Computed values

At the TPSS level, neutral antisite platinum on the zirconium sublattice in PtZrSi (space group No. 62) (24-atom cell, chemical potentials of the pure elements) (remark: doubtful: it includes the strain energy of another functional's geometry) shows an E_form of 2.78 eV.

At the PBEsol level, a neutral oxygen vacancy defect (site 2 of 6) in Zn3CdMg2O6 (space group No. 156) (48-atom cell, chemical potentials of the pure elements) shows an E_form of 3.99 eV.

At the PBEsol level, a neutral aluminum vacancy defect (site 2 of 2) in LaAlO3 (lanthanum aluminium oxide) (space group No. 63) (30-atom cell, chemical potentials of the pure elements) shows an E_form of 12.09 eV.

According to MACE-MPA-0 (machine-learned potential), a neutral Ta vacancy in TaMoS2Se2 (space group P-6m2) (under -3% of biaxial strain in the (0001) plane (on the ordered crystal's own axes), 24-atom cell, from the pure elements) (remark: doubtful: it includes the strain energy of another functional's geometry) has an E_form of 3.61 eV.

According to SevenNet-0 (machine-learned potential), a neutral tellurium vacancy defect (site 5 of 7) in GeBiSb3Te7 (space group No. 156) (36-atom cell, chemical potentials of the pure elements) (remark: doubtful: it includes the strain energy of another functional's geometry) has an E_form of 1.36 eV.

According to BLYP, a neutral magnesium vacancy defect in CdMgTe2 (space group No. 156) (36-atom cell, chemical potentials of the pure elements) (remark: doubtful: it includes the strain energy of another functional's geometry) has an E_form of 3.01 eV.

At the r2SCAN level, a neutral Ti vacancy in TiSe (space group Pnma) (32-atom cell, Ti-rich) (remark: doubtful: it includes the strain energy of another functional's geometry) shows an E_form of 1.19 eV.

According to MACE-MPA-0 (machine-learned potential), a neutral Y vacancy in LuYCo4 (space group F-43m) (24-atom cell, from the pure elements) has an E_form of 1.04 eV.